Calculated properties

Task: estimate the HSE06 hybrid DFT result for the nitrogen-silicon pair (N(P)–Si(Ga)) in zinc-blende GaP (space group #216) (charge 0, spin 1/2, about Cs symmetry, nucleus: Ga with 4 P at 2.35 to 2.42 Å, 4.08 Å from the atom with the most spin) (remark: probably depends on the cell's size; rough, as it's sensitive to the k-mesh; the isotropic part lacks core polarization).
Answer: principal value of A(⁶⁹Ga) closest to zero 79.0 MHz, ⁶⁹Ga principal hyperfine coupling constant (second largest in magnitude) 80.1 MHz and ⁶⁹Ga A-tensor eigenvalue of largest magnitude 87.9 MHz

Task: estimate the DFT (PBEsol) result for a single Pt adatom on Ti(0001) under 3% of biaxial tension (remark: not checked against measurements).
Answer: hopping diffusion barrier E_hop along the lowest-barrier direction 0.281 eV

Task: estimate the r2SCAN molecular dynamics result for one impact of a neutral 25 eV Ar atom on pristine (1̄11) facet of m-HfO₂ (incident at 30° from the normal, on a line that passes 0.55 Å from Hf 1.2 Å below the top and 1.68 Å from O 0.6 Å below the top, slab at 0 K, depths below the host's highest atom, negative above it) (remark: one trajectory, not a mean).
Answer: ΔE_pot at 121.5 fs 8.51 eV

Task: estimate the RPBE//rev-vdW-DF2 result for the elementary step *(CH₃)₃CNH₂ → *CH₃C(CH₂)(CH₃)NH₂ + *H on Ir(111) in the presence of 1.9 adsorbed MeCp per nm² (1.61 nm² cell) (remark: the reactant is unbound in this method, so this means little).
Answer: ETS − EIS, with the adsorbed reactant as initial state 1.19 eV

Task: estimate the HSE06 on r2SCAN geometries result for interstitial Pt at the 90° Shockley partial in Si (space group #227) (Burgers vector 1/6⟨112⟩, line along ⟨110⟩, glide plane (111), core structure: glide set, with the double-period reconstruction, one defect per 15.4 Å of line) (remark: the same calculation in r2SCAN missed its lab check).
Answer: dislocation binding energy of the defect with charge 0, positive if attractive 1.22 eV

Task: estimate the rev-vdW-DF2//r2SCAN+rVV10 result for MeOH adsorbed on α-cristobalite SiO2(101) with 4.9 Si-H per nm² (coverage 0.61 per nm², intact) (remark: not checked against measurements).
Answer: Ead (negative values indicate attraction to the surface) -0.28 eV

Task: estimate the r2SCAN+rVV10 on rev-vdW-DF2 geometries result for an ordered monolayer of the phosphonic acid C11H23O3P (R-PO(OH)2 → RPO3H* + H*, R = undec-10-enyl, H* on a surface anion) on bare monoclinic WO3(001) (3.69 molecules per nm², 2 per cell) (remark: not checked against measurements; protons moved, so the layer isn't quite the equation's product).
Answer: monolayer formation energy per molecule from the uncoated substrate and the vapor (negative values favorable) -2.82 eV

Q: What does binary-encounter-Bethe (BEB) theory on G0W0 levels//ωB97X-D3(BJ) give for gaseous NiF(OH) (name: fluoro(hydroxo)nickel) (remark: not checked against measurements)?
A: The electron-impact total ionization cross section (TICS) at 100 eV is 6.55 Å², the electron-impact total ionization cross section (TICS) at 200 eV is 6.18 Å², the electron-impact total ionization cross section (TICS) at 500 eV is 4.29 Å² and the electron-impact total ionization cross section (TICS) at 1000 eV is 2.81 Å².

Task: estimate the r2SCAN molecular dynamics result for one impact of a neutral 25 eV Ne atom on restructured variant of non-crystalline Si₃N₄ carrying both NH and F (incident along the normal, on a line that passes 1.77 Å from H 0.7 Å above the top and 1.30 Å from N at the top, slab at 0 K, depths below the host's highest atom, negative above it) (remark: one trajectory, not a mean; a learned potential made the glass).
Answer: distance between the projectile and the closest atom at time 0.8 fs 2.80 Å, distance between the projectile and the closest atom at time 5 fs 2.33 Å, distance between the projectile and the closest atom at time 9.3 fs 1.98 Å, distance between the projectile and the closest atom at time 13.7 fs 1.65 Å, distance between the projectile and the closest atom at time 18.6 fs 1.73 Å and distance between the projectile and the closest atom at time 23.5 fs 1.47 Å

Q: What does HISS give for an interstitial C defect in the near-interface region of a SiO₂/4H-SiC(11̄00) stack (1.2 Å into the amorphous SiO2 from interface 2, bonded to 1 C + 3 Si at charge +2, bonded to 4 Si at charge -2) (remark: one site in one model; shallow levels aren't counted; includes a wider rearrangement of the stack; its rebonding leaves an atom further out short of a bond; the defect moves or rebonds away from this site; its depth differs with its charge)?
A: The favoured charge state with the Fermi energy at the 4H-SiC VBM is 2 e and the equilibrium charge state at EF = EC in 4H-SiC is -1 e.

Q: What does rev-vdW-DF2 give for the decomposition of surface-bound SiBrI₂ to surface-bound SiBrI and I on Si-terminated ZrSi₂(021) (c < a < b) (remark: not checked against measurements)?
A: The ΔE_rxn (species adsorbed separately) is -0.94 eV.

Task: estimate the LAK ΔSCF on r2SCAN geometries result for a Zn atom (neighbours O at 1.94, 1.95 and 1.99 Å; H at 1.63 Å; nearest metal Zn at 3.00 Å; 1.64 Å from the defect) at an O vacancy holding two H (charge 0; as two H on metals; the missing O was bonded to 4 Zn; nearest metals Zn at 1.9 Å, Zn at 1.9 Å, Zn at 2.3 Å, Zn at 2.4 Å and Zn at 3.1 Å) in a-InZnO (In:Zn = 1:5) (remark: not checked against measurements; a learned potential made the glass).
Answer: EB(Zn 2p) − ⟨EB(Zn 2p, defect-free film)⟩ -0.25 eV

Task: estimate the harmonic transition-state theory on optB88-vdW//rev-vdW-DF2 result for the reaction CH3CH2OH* → CH3CHOH* + H* on Mo(110) precovered with 10.7 CO per nm² (1.12 nm² cell) (remark: the same calculation in rev-vdW-DF2 missed its lab check on clean surfaces' barriers).
Answer: log₁₀ of the forward rate constant kf (s⁻¹) at 200 °C -0.1, log₁₀ of the forward rate constant kf (s⁻¹) at 300 °C 2.1, log₁₀ of the forward rate constant kf (s⁻¹) at 400 °C 3.6 and log10 of the unblocked reaction probability per gas-surface encounter at 300 °C (no blocking by the layer) -12.6

Task: estimate the ωB97X-D3(BJ) result for the gas-phase protolysis Pt(CH3)2(NH2)Cp + NH3 → Pt(CH3)(NH2)2Cp + CH4.
Answer: ΔS_rxn at 298 K and 1 bar -16.9 J/(mol K) and zero-point energy correction to the reaction enthalpy -0.1 kJ mol⁻¹

Q: What does detailed balance with unit sticking on r2SCAN+rVV10//rev-vdW-DF2 give for Al(CH₃)Cl₂ on Al-terminated NiAl(100) (remark: the same calculation in rev-vdW-DF2 missed its lab check on binding energies)?
A: The common logarithm of the desorption rate coefficient k_des in s⁻¹ at 200 °C is -11.3, the common logarithm of the desorption rate coefficient k_des in s⁻¹ at 300 °C is -6.4 and the common logarithm of the desorption rate coefficient k_des in s⁻¹ at 400 °C is -3.0.

Task: estimate the r2SCAN meta-GGA result for the scandium-nitrogen pair (Sc(Ga)–Nᵢ) in wurtzite GaN (space group #186) (net spin 2 μB at charge +1 and 1 μB at charge 0) (remark: such energies were too low in their lab check).
Answer: vertical photoluminescence energy for electron capture at charge +1 0.39 eV, Franck-Condon photoionization energy for electron release from charge 0 2.31 eV, Eem for hole capture at q = 0 (vertical, if radiative) 0.06 eV and vertical optical transition energy for hole ionization at q = +1 1.98 eV

Q: What does r2SCAN meta-GGA give for tungsten at the tantalum position (W(Ta)) in TaN (space group #189) (the lowest of the inequivalent sites) (remark: not checked against measurements; may not be converged with the cell's size)?
A: The heat of solution of tungsten (references: bulk W and bulk Ta) is 2.00 eV.

Task: estimate the PBE0-D3(BJ) on r2SCAN+rVV10 geometries result for one Kr atom in a-MgAl₂O₄ (at one cell's bottleneck, centred 0.8 Å from the nearest atom of the undisturbed glass, closest contact Kr to Al 2.43 Å) (remark: not checked against measurements; a learned potential made the glass; bonds of the glass change; a lower path may be missing).
Answer: bottleneck energy of the easiest permeation path through the glass, relative to the permeant in vacuum 5.61 eV and migration energy Em (deepest site to the peak of the lowest-barrier path across the glass) 3.01 eV

Q: What does harmonic transition-state theory on rev-vdW-DF2 give for the reaction Rh(MeCp)(chd)* → Rh(cyclo[C(CH2)CHCHCHCH])(chd)* + H* on Rh(211) precovered with 7.9 O per nm² (1.78 nm² cell, chd: 1,3-cyclohexadiene) (remark: this method missed its lab check on clean surfaces' barriers; the layer rearranges into a higher form than its reference, and a lower one may exist; an adsorbate's ring lies on the surface, and has nearly left its metal; may be too fast, as any rise to the separated fragments isn't counted)?
A: The log₁₀ of the forward rate constant kf (s⁻¹) at 200 °C is 7.2, the log₁₀ of the forward rate constant kf (s⁻¹) at 300 °C is 8.2 and the log₁₀ of the forward rate constant kf (s⁻¹) at 400 °C is 8.9.

Task: estimate the r2SCAN+rVV10 result for a shorted MIM structure with TiC(001) plates and a (001)-oriented P4mm PbZr₀.₅Ti₀.₅O₃ insulator (16 cation planes thick, ending in (Zr,Ti)O2 below and PbO above, ordered alloy, rock-salt TiC strained to fit the film, abrupt single-domain model, polarized toward the top interface) (remark: not checked against measurements; the electrode is strained by up to 7.7%; carriers spilled into the film in r2SCAN+rVV10, so barriers and fields reflect a pinned band edge, not the interface).
Answer: internal electric field along the film normal (positive along the polarization) -3.7 MV/cm

Task: estimate the r2SCAN+rVV10 result for the etch step (*Ge)GeF3 + Br(g) → *Ge• + GeBrF3(g) (Br• breaking the last Ge-Ge back bond; once the site has reacted with 2 F2) on Ge(100)-(2×1):F with one F on each dimer atom (1.28 nm² cell) (remark: this method missed its lab check on barriers; a barrierless path may exist; any barrier to the etchant's arrival is left out; its electronic state is in doubt; semilocal DFT tends to lower or remove radicals' barriers; the saddle covers only a later part of the step).
Answer: activation energy referenced to the starting configuration of the path 0.01 eV

Q: What does r2SCAN meta-GGA give for PtAl₂ (space group #225) (fluorite-type structure, under a constant hydrostatic tension of 2 GPa, in tension along [100], other stresses relaxed, stress and strain counted from the hydrostatic state) (remark: not checked against measurements; approximate; only a few wavevectors were tested)?
A: The σ_true at first loss of stability (elastic instability) is 7.66 GPa and the tensile ε_eng at instability onset is 9.4 %.

Task: estimate the r2SCAN + spin-orbit coupling result for Mg₃Pt (space group #185) (r2SCAN structure).
Answer: Fermi velocity averaged over the Fermi surface 6.34 ×10⁵ m/s

Task: estimate the r2SCAN meta-GGA result for the chlorine-scandium pair (Cl(C)–Sc(Si)) in 4H-SiC (4H polytype, charge +2, on the C site with 4 Si at 1.89 Å and the Si site with 4 C at 1.88 to 1.89 Å) (remark: such values missed their lab check).
Answer: C 1s ΔBE (initial state, defective minus perfect crystal, 3-atom average at 2.4 Å from the defect center) -0.26 eV, Si 2p ΔBE (initial state, defective minus perfect crystal, 3-atom average at 3.0 Å from the defect center) 1.70 eV, C 1s ΔBE (initial state, defective minus perfect crystal, 4-atom average at 3.4 Å from the defect center) 1.02 eV, initial-state shift in C 1s core-electron binding energy (ΔCEBE) from its perfect-crystal value, for a single atom 3.6 Å from the defect center 1.38 eV, Si 2p ΔBE (initial state, defective minus perfect crystal, 3-atom average at 3.6 Å from the defect center) 0.54 eV and C 1s ΔBE (initial state, defective minus perfect crystal, 3-atom average at 4.3 Å from the defect center) 1.09 eV